Computed values

Within DFT (r2SCAN), TmNiP (P6₃/mmc, #194) is found to have a compression modulus of 139 GPa.